First-principles data

Compound & Symmetry & Case & Functional & Remark & Surface energy [J/m²] \\
\hline
LaScNi$_2$Ga$_2$ & P$\bar{3}$m1 & (10$\bar{1}$0) slab, 7.4 Å film & r²SCAN+rVV10 & doubtful: the cells may differ in a second way, such as a distortion that only some of them made, so their differences needn't come from the stated change & 1.39 \\